Computed values

formula, symmetry, case, functional, remark, result
Ni-Al compound NiAl5, P2/m, "(001)-oriented surface, 13.1 Å thick layer", GGA-PBEsol, "doubtful: the cells may differ in a second way, such as a distortion that only some of them made, so their differences needn't come from the stated change", specific surface energy 0.94 J m-2
hcp cobalt(0001), P6_3/mmc, 6.0 Å thick layer, r²SCAN, -, average DOS within approximately ±0.2 eV of the Fermi level 1.003 states/eV per atom; spin polarization ratio near the Fermi energy -75.23 %; highest spin moment of any atom 2.016 μB